{"compound": "AuHf2Na3O6", "space_group": "Cm", "system": "spin-paired calculation", "method": "r2SCAN meta-GGA", "atomic volume [Å^3/atom]": 13}
{"compound": "CoRuTe6W", "space_group": "C2/m", "method": "r2SCAN+rVV10", "ΔEf [eV/atom]": -0.1}
{"compound": "Ta3O", "space_group": "R-3c", "system": "(10-11) surface", "method": "r2SCAN meta-GGA", "surface energy γ [J m⁻²]": 2.3}
{"compound": "MoN4TiZn2", "space_group": "P63/mmc", "method": "r2SCAN meta-GGA", "ρ [g/cm3]": 5.92, "energy above the convex hull of competing phases [meV/atom]": 207, "cohesive energy (E_coh) [eV/atom]": 4.63}
{"compound": "Ge2TeS6", "space_group": "C2", "method": "r2SCAN+rVV10", "ρ [g/cm3]": 3.33, "energy above the convex hull of competing phases [meV/atom]": 38, "cohesive energy (E_coh) [eV/atom]": 3.46}
{"compound": "Ce2CrN3", "space_group": "Immm", "method": "r2SCAN meta-GGA", "atomic volume [Å^3/atom]": 14}
{"compound": "AlCr3Fe5NNi3O15", "space_group": "Cm", "method": "r2SCAN meta-GGA", "energy above the convex hull of competing phases [meV/atom]": 27}
{"compound": "In13P11S3", "space_group": "P3", "method": "HSE06, with r2SCAN's spin-orbit correction", "calculated band-gap energy (Eg) in the PV cell [eV]": 1.06}
{"compound": "Fe2ScSbS5", "space_group": "P21/m", "method": "HSE06+D3", "ΔEf [eV/atom]": -1.0}
{"compound": "BiO6PtTi", "space_group": "Pna21", "method": "r2SCAN+rVV10", "atomic volume [Å^3/atom]": 12}
{"compound": "Fe3Sc2GaO9", "space_group": "P-3c1", "method": "r2SCAN+U", "bulk modulus [GPa]": 189}
{"compound": "O5Sn3Ti", "space_group": "P2/c", "method": "r2SCAN+rVV10", "magnetic moment per atom [μB per atom]": 0.0}
{"compound": "Al3CrRu", "space_group": "Pm-3m", "method": "r2SCAN meta-GGA", "atomic volume [Å^3/atom]": 14}
{"compound": "GaNi2Ta3", "space_group": "P-3m1", "method": "r2SCAN meta-GGA", "ΔEf [eV/atom]": -0.2}
{"compound": "AgCuO4Y2", "space_group": "R-3m", "method": "r2SCAN meta-GGA", "ΔEf [eV/atom]": -2.5}
{"compound": "Sc2SeTe2", "space_group": "Pbcn", "method": "r2SCAN+rVV10", "ρ [g/cm3]": 5.13, "energy above the convex hull of competing phases [meV/atom]": 79, "cohesive energy (E_coh) [eV/atom]": 4.77}
{"compound": "BaBiO5V", "space_group": "Cm", "method": "r2SCAN+rVV10", "ρ [g/cm3]": 6.29, "energy above the convex hull of competing phases [meV/atom]": 37, "cohesive energy (E_coh) [eV/atom]": 5.52}
{"compound": "beta-Mn-type Al2CMo3", "experimental value": "bulk modulus = 221 GPa (β-Mn type, polycrystal, 298 K, Birch equation of state fit, high-pressure XRD)", "method": "r2SCAN meta-GGA", "bulk modulus [GPa]": 232}
{"compound": "LiS4YZn2", "space_group": "P-3m1", "method": "r2SCAN+rVV10", "bulk modulus [GPa]": 61}
{"compound": "Ni2AlZr2N5", "space_group": "P-1", "method": "r2SCAN meta-GGA", "ρ [g/cm3]": 6.40, "energy above the convex hull of competing phases [meV/atom]": 161, "cohesive energy (E_coh) [eV/atom]": 5.83}
{"compound": "K5SiP3", "space_group": "P21/c", "method": "LAK", "ρ [g/cm3]": 2.08, "energy above the convex hull of competing phases [meV/atom]": 52}
{"compound": "MnO2Ti", "space_group": "I41/amd", "method": "r2SCAN+U", "ρ [g/cm3]": 5.17, "energy above the convex hull of competing phases [meV/atom]": 273}
{"compound": "Mn2Al3", "space_group": "P4132", "system": "(310) surface", "method": "r2SCAN meta-GGA", "workfunction [eV]": 4.2}
{"compound": "Hf12O32Sr4TaTl", "space_group": "P-1", "method": "HSE06 hybrid DFT", "ΔEf [eV/atom]": -3.4}